- GaN, complex of a substitutional Zn impurity at the Ga site and a substitutional Ca impurity at the Ga site, most favourable atomic arrangement for each defect charge: HSE (remark: the pair may not be bound; not checked against measurements) relaxation volume of the defect with charge -2, electron chemical potential at the VBM 13.7 Å³, defect relaxation volume in charge state -2 at E_F = E_CBM 1.5 Å³, biaxial strain coefficient of the formation energy ((001) plane, tensile strain positive) in charge state -2, Fermi energy at the valence-band maximum -256 meV/%, minimum ∂E_form/∂ε over orientations, uniaxial tension along [100] with lateral relaxation, charge state -2, Fermi level at E_v -89 meV/%, formation energy change per unit tensile strain under [100] uniaxial stress, highest value over orientations, q = -2, E_F at the valence band maximum -83 meV/%
- Si, S–vacancy pair, most favourable atomic arrangement for each defect charge: HSE relaxation volume of the defect with charge +1, electron chemical potential at the VBM -15.6 Å³, defect relaxation volume in charge state +1 at E_F = E_CBM -18.4 Å³, minimum dE_f/dε over defect orientations for biaxial tensile strain in the (001) plane, q = +1, E_F at the VBM 68 meV/%, upper bound over defect orientations of the formation energy change per unit tensile biaxial strain in the (001) plane, charge +1, Fermi level at VBM 223 meV/%, minimum ∂E_form/∂ε over orientations, uniaxial tension along [110] with lateral relaxation, charge state +1, Fermi level at E_v -18 meV/%, formation energy change per unit tensile strain under [110] uniaxial stress, highest value over orientations, q = +1, E_F at the valence band maximum 226 meV/%
- wurtzite AlN (P63mc), Be on Al's site next to Zr on Al's site, in its lowest form at each charge: HSE (remark: not checked against measurements) relaxation volume in charge state 0 3.4 Å³, slope of the defect formation energy versus biaxial strain in the (001) plane (tensile positive) for charge state 0 -151 meV/%, minimum ∂E_form/∂ε over orientations, uniaxial tension along [100] with lateral relaxation, charge state 0 -55 meV/%, strain sensitivity of the defect formation energy under [100] uniaxial tensile stress, signed maximum over orientations (q = 0) -51 meV/%
- Ti5Si3 (P63/mcm), Ar hopping between interstitial positions, top of the 3D migration barrier, Ar in a 5Ti+2Si environment, host Ti/Si off-lattice: r²SCAN (remark: rough, from a coarse k-mesh) relaxation volume ΔV_rel 25.3 Å³
- diamond (C), complex of Ge on a lattice site and Be on a lattice site, most favourable atomic arrangement for each defect charge: DD-r²SCAN relaxation volume of the defect with charge -1, electron chemical potential at the VBM 13.2 Å³, defect relaxation volume in charge state -1 at E_F = E_CBM 12.3 Å³, biaxial strain coefficient of the formation energy ((001) plane, tensile strain positive) in charge state -1, Fermi energy at the valence-band maximum -688 meV/%, minimum ∂E_form/∂ε over orientations, uniaxial tension along [110] with lateral relaxation, charge state -1, Fermi level at E_v -411 meV/%, formation energy change per unit tensile strain under [110] uniaxial stress, highest value over orientations, q = -1, E_F at the valence band maximum -270 meV/%
- zircon-type HfSiO4, complex of a substitutional Ti impurity at the Hf site and a substitutional Al impurity at the Si site, most favourable atomic arrangement for each defect charge: DD-r²SCAN (remark: not checked against measurements) relaxation volume in charge state 0 -1.4 Å³
- monoclinic HfO2, complex of a vacant O site and a substitutional Y impurity at the Hf site, most favourable atomic arrangement for each defect charge: HSE (remark: not checked against measurements) relaxation volume in charge state 0 4.1 Å³
- rhombohedral LaAlO3 (R-3c), Hf on Al's site next to Sr on La's site, in its lowest form at each charge: HSEsol (remark: rough, as the host's stress is far from linear; not checked against measurements) relaxation volume of the defect with charge +1, electron chemical potential at the VBM 16.1 Å³, defect relaxation volume in charge state +1 at E_F = E_CBM 14.4 Å³
- corundum (Al2O3), Pt in an interstitial position, minimum-energy geometry along the jump path: GGA-PBEsol (remark: depends on the cell's size; a rival form or path lies close; not checked against measurements) relaxation volume in charge state 0 23.6 Å³
- rutile GeO2, complex of a substitutional Ga impurity at the Ge site and a substitutional F impurity at the O site, most favourable atomic arrangement for each defect charge: DD-r²SCAN (remark: not checked against measurements) relaxation volume in charge state 0 3.5 Å³, slope of the defect formation energy versus biaxial strain in the (001) plane (tensile positive) for charge state 0 -74 meV/%, strain coefficient of the formation energy for uniaxial stress along [100], tension positive, charge state q = 0 -19 meV/%
- ZrSiO4 (I41/amd), interstitial Ga, in the lowest form on its migration path: GGA-PBEsol (remark: not checked against measurements) relaxation volume of the defect with charge +3, electron chemical potential at the VBM 11.0 Å³, defect relaxation volume in charge state +3 at E_F = E_CBM 23.4 Å³
- 4H-SiC, complex of H in an interstitial position and a Si-on-C antisite defect, most favourable atomic arrangement for each defect charge: r²SCAN (remark: not checked against measurements) relaxation volume of the defect with charge +1, electron chemical potential at the VBM 16.1 Å³, defect relaxation volume in charge state +1 at E_F = E_CBM 16.4 Å³, biaxial strain coefficient of the formation energy ((001) plane, tensile strain positive) in charge state +1, Fermi energy at the valence-band maximum -433 meV/%, minimum ∂E_form/∂ε over orientations, uniaxial tension along [100] with lateral relaxation, charge state +1, Fermi level at E_v -177 meV/%, formation energy change per unit tensile strain under [100] uniaxial stress, highest value over orientations, q = +1, E_F at the valence band maximum -172 meV/%
- GaAs, Ni in an interstitial position, most favourable atomic arrangement for each defect charge: DD-r²SCAN relaxation volume in charge state 0 7.0 Å³, slope of the defect formation energy versus biaxial strain in the (001) plane (tensile positive) for charge state 0 -38 meV/%, minimum ∂E_form/∂ε over orientations, uniaxial tension along [110] with lateral relaxation, charge state 0 -28 meV/%, strain sensitivity of the defect formation energy under [110] uniaxial tensile stress, signed maximum over orientations (q = 0) -9 meV/%
- monoclinic ZrO2, complex of a substitutional Mg impurity at the Zr site and a substitutional Cl impurity at the O site, most favourable atomic arrangement for each defect charge: r²SCAN (remark: not checked against measurements) relaxation volume of the defect with charge -2, electron chemical potential at the VBM 10.5 Å³, defect relaxation volume in charge state -2 at E_F = E_CBM 10.2 Å³
- ordered Hf0.5Zr0.5O2 (Pc), complex of a vacant O site and a substitutional La impurity at the Hf site, alloy with ordered site occupancies, energetically preferred defect structure taken separately for each charge: r²SCAN (remark: not checked against measurements) relaxation volume of the defect with charge +1, electron chemical potential at the VBM 9.0 Å³, defect relaxation volume in charge state +1 at E_F = E_CBM 11.1 Å³, biaxial strain coefficient of the formation energy ((001) plane, tensile strain positive) in charge state +1, Fermi energy at the valence-band maximum -128 meV/%, linear coefficient of E_f(ε) for uniaxial stress in the [100] direction, ε > 0 in tension, charge state +1, ε_F at the VBM -84 meV/%
- β-Ga2O3 (C2/m), complex of a substitutional Sn impurity at the Ga site and a substitutional Mg impurity at the Ga site, most favourable atomic arrangement for each defect charge: HSE (remark: not checked against measurements) relaxation volume in charge state 0 8.8 Å³, slope of the defect formation energy versus biaxial strain in the (001) plane (tensile positive) for charge state 0 -142 meV/%, strain coefficient of the formation energy for uniaxial stress along [100], tension positive, charge state q = 0 -33 meV/%
- PtAl2 (Fm-3m), interstitial O next to a vacancy of Al: r²SCAN (remark: a host atom left its site as it relaxed; only metastable, as the same atoms are lower as a pair; another form has nearly the same energy) point-defect relaxation volume from a 192-site supercell calculation 1.8 Å³, minimum interatomic distance between the defect atom and Al 1.80 Å, O–vacancy-centre distance 1.32 Å, Bader charge of the O defect atom -1.51 e
- rutile SnO2 (P42/mnm), Au on Sn's site, in its lowest form at each charge: DD-r²SCAN (remark: the spin is unsure; not checked against measurements) relaxation volume of the defect with charge -1, electron chemical potential at the VBM 5.2 Å³, defect relaxation volume in charge state -1 at E_F = E_CBM -3.4 Å³
- diamond-cubic Ge (Fd-3m), Se on Ge's site, in its lowest form at each charge: r²SCAN relaxation volume of the defect with charge +1, electron chemical potential at the VBM 11.9 Å³, defect relaxation volume in charge state +1 at E_F = E_CBM 19.4 Å³, biaxial strain coefficient of the formation energy ((001) plane, tensile strain positive) in charge state +1, Fermi energy at the valence-band maximum -70 meV/%, linear coefficient of E_f(ε) for uniaxial stress in the [110] direction, ε > 0 in tension, charge state +1, ε_F at the VBM -34 meV/%
- B1 TaC, substitutional Ag impurity at the Ta site: GGA-PBEsol (remark: not checked against measurements) relaxation volume ΔV_rel 3.2 Å³, formation energy sensitivity to equibiaxial tensile strain in the (001) plane, ∂E_form/∂ε -114 meV/%, formation energy change per unit tensile strain under [100] uniaxial stress -49 meV/%
- wurtzite BeO (P63mc), interstitial Zn, in the lowest form on its migration path: HSE (remark: not checked against measurements) relaxation volume of the defect with charge +2, electron chemical potential at the VBM 16.1 Å³, defect relaxation volume in charge state +2 at E_F = E_CBM 32.1 Å³
- ScAl (Pm-3m), B in an interstitial position, lowest-energy site, B coordinated by 2 Al and 4 Sc: r²SCAN (remark: rough, from a coarse k-mesh) relaxation volume ΔV_rel 16.2 Å³
- GaP, substitutional Au impurity at the Ga site, most favourable atomic arrangement for each defect charge: DD-r²SCAN (remark: the spin is unsure; not checked against measurements) relaxation volume in charge state 0 2.7 Å³, biaxial strain coefficient of the defect formation energy ((001) plane, tensile positive), lowest value over all orientations, charge state 0 -57 meV/%, upper bound over defect orientations of the formation energy change per unit tensile biaxial strain in the (001) plane, defect charge 0 2 meV/%, minimum ∂E_form/∂ε over orientations, uniaxial tension along [110] with lateral relaxation, charge state 0 -68 meV/%, strain sensitivity of the defect formation energy under [110] uniaxial tensile stress, signed maximum over orientations (q = 0) 12 meV/%
- InP, complex of a substitutional Si impurity at the In site and a P-on-In antisite defect, most favourable atomic arrangement for each defect charge: r²SCAN relaxation volume of the defect with charge +2, electron chemical potential at the VBM -23.6 Å³, defect relaxation volume in charge state +2 at E_F = E_CBM 3.8 Å³, minimum dE_f/dε over defect orientations for biaxial tensile strain in the (001) plane, q = +2, E_F at the VBM 61 meV/%, upper bound over defect orientations of the formation energy change per unit tensile biaxial strain in the (001) plane, charge +2, Fermi level at VBM 107 meV/%, minimum ∂E_form/∂ε over orientations, uniaxial tension along [110] with lateral relaxation, charge state +2, Fermi level at E_v -13 meV/%, formation energy change per unit tensile strain under [110] uniaxial stress, highest value over orientations, q = +2, E_F at the valence band maximum 78 meV/%
- Ta5N6 (P63/mcm), La migration by the interstitial mechanism: r²SCAN V_rel (saddle point) 32.7 Å³, minimum La-N distance at the transition state 2.22 Å, minimum La-Ta distance at the transition state 2.70 Å
- Si2N2O (Cmc21), B on Si's site next to C on N's site, in its lowest form at each charge: r²SCAN (remark: the pair may not be bound; not checked against measurements) relaxation volume of the defect with charge -2, electron chemical potential at the VBM 3.2 Å³, defect relaxation volume in charge state -2 at E_F = E_CBM -18.1 Å³, biaxial strain coefficient of the formation energy ((001) plane, tensile strain positive) in charge state -2, Fermi energy at the valence-band maximum -41 meV/%, linear coefficient of E_f(ε) for uniaxial stress in the [100] direction, ε > 0 in tension, charge state -2, ε_F at the VBM -24 meV/%
- beta-Si3N4, complex of a substitutional Hf impurity at the Si site and a substitutional B impurity at the Si site, most favourable atomic arrangement for each defect charge: DD-r²SCAN (remark: not checked against measurements) relaxation volume in charge state 0 4.4 Å³
- alpha-quartz SiO2 (P3221), Al on Si's site next to S on O's site, in its lowest form at each charge: r²SCAN (remark: not checked against measurements) relaxation volume in charge state 0 21.8 Å³
- Cu (Fm-3m), Br in an interstitial position, minimum-energy Br site, 6 Cu in the coordination shell, with Cu dislodged from host lattice sites: r²SCAN (remark: rough, from a coarse k-mesh) relaxation volume ΔV_rel 34.6 Å³
- RuAl (Pm-3m), complex of a vacant Ru site and C in an interstitial position: r²SCAN point-defect relaxation volume from a 216-site supercell calculation 7.8 Å³, minimum interatomic distance between the defect atom and Al 1.93 Å, C–vacancy-centre distance 2.25 Å, Bader charge of the C defect atom -1.53 e
- ZnSe, substitutional Ag impurity at the Zn site, most favourable atomic arrangement for each defect charge: r²SCAN (remark: not checked against measurements) relaxation volume in charge state 0 6.6 Å³, biaxial strain coefficient of the defect formation energy ((001) plane, tensile positive), lowest value over all orientations, charge state 0 -68 meV/%, upper bound over defect orientations of the formation energy change per unit tensile biaxial strain in the (001) plane, defect charge 0 1 meV/%, minimum ∂E_form/∂ε over orientations, uniaxial tension along [110] with lateral relaxation, charge state 0 -34 meV/%, strain sensitivity of the defect formation energy under [110] uniaxial tensile stress, signed maximum over orientations (q = 0) 0 meV/%
- MgO, complex of a substitutional Ga impurity at the Mg site and a substitutional F impurity at the O site, most favourable atomic arrangement for each defect charge: r²SCAN (remark: the pair may not be bound; not checked against measurements) relaxation volume of the defect with charge +2, electron chemical potential at the VBM 4.0 Å³, defect relaxation volume in charge state +2 at E_F = E_CBM 23.6 Å³, minimum dE_f/dε over defect orientations for biaxial tensile strain in the (001) plane, q = +2, E_F at the VBM -71 meV/%, upper bound over defect orientations of the formation energy change per unit tensile biaxial strain in the (001) plane, charge +2, Fermi level at VBM -31 meV/%, minimum ∂E_form/∂ε over orientations, uniaxial tension along [110] with lateral relaxation, charge state +2, Fermi level at E_v -34 meV/%, formation energy change per unit tensile strain under [110] uniaxial stress, highest value over orientations, q = +2, E_F at the valence band maximum -15 meV/%